Q: What does r2SCAN-D4//ωB97X-D3(BJ) give for the gas-phase dissociation W(CO)4(SMe2) → W(CO)3(SMe2) + CO (remark: not checked against measurements)?
A: The bond dissociation energy (BDE) at 0 K is 2.17 eV.

Task: estimate the ωB97M-V/C-PCM//B3LYP-D4 result for OH⁻-induced silicon–oxygen bond cleavage in SiF$_3$–OB(OH)$_3$⁻ (a molecular model of borosilicate glass) in aqueous medium (3 additional explicit water molecules, 1 M etchant, associative mechanism) (remark: this method missed its lab check; continuum solvation is poor at so high a charge).
Answer: effective activation Gibbs energy at 25 °C (maximum rise above the lowest preceding minimum, reactants included) 61.5 kJ/mol and lg(k/s⁻¹) per bond from Eyring theory at 25 °C and c(etchant) = 1 mol/L 2.0

Task: estimate the r2SCAN result for an O atom (bonded to 2 In and 1 Ga; 2.93 Å from the defect) at interstitial H (charge -1; as H on metal; nearest metals Zn at 1.7 Å, In at 1.9 Å, In at 3.4 Å, Zn at 3.5 Å and Ga at 3.5 Å) in low-density amorphous InGaZnO$_4$ (4.75 g/cm³) (remark: such values missed their lab check; a learned potential made the glass; usually not the lowest form at this charge; includes a lasting rearrangement of the glass).
Answer: nuclear quadrupole coupling constant C_Q of ¹⁷O 5.41 MHz and asymmetry η$_Q$ of the quadrupole coupling tensor 0.25

Q: What does ωB97M-V/C-PCM//B3LYP-D4 give for neutral hydrolysis of the Si–C bond of the SiC or SiCO model cluster SiF$_3$-CH(SiH$_3$)$_2$ in water (3 further explicit waters, in pure water, a second alternative to the lowest path found, associative path) (remark: this method missed its lab check)?
A: The effective activation Gibbs energy at 25 °C (maximum rise above the lowest preceding minimum, reactants included) is 172.2 kJ/mol.

Task: estimate the ωB97M-V//ωB97X-D3(BJ) result for the gas-phase dissociative ionization e⁻ + Te2 → Te⁺ + Te + 2 e⁻ (parent molecule: ditellurium) (remark: not checked against measurements).
Answer: 0 K thermochemical limit for the reaction 11.15 eV

Q: What does r2SCAN+rVV10 give for isolated Ag atom on a suspended pristine GaS monolayer (relaxed adsorption geometry)?
A: The Q$_B$(Ag) is 0.16 e, the atomic moment of silver by Hirshfeld analysis is 0.56 μB, the total spin moment M$_{tot}$ is 1 μB and the shortest Ag–S distance d$_{min}$ is 2.82 Å.

Task: estimate the r2SCAN+rVV10//rev-vdW-DF2 result for HCOOH(ads) → HCO(ads) + OH(ads) on Rh(211) (remark: not checked against measurements; the slab's lower magnetic state isn't used).
Answer: reaction energy E$_{rxn}$, non-interacting separate adsorbates -0.80 eV

Task: estimate the rev-vdW-DF2 result for a 6-atom Bi cluster on Si(100)-(2×1), with one H on each dimer atom (lowest form found, unreacted with the surface) (remark: the same calculation in r2SCAN+rVV10 missed its lab check).
Answer: mean adsorption energy per atom relative to free atoms (positive = exothermic) 2.36 eV and fragmentation energy into adsorbed clusters of 4 and 2 atoms 1.46 eV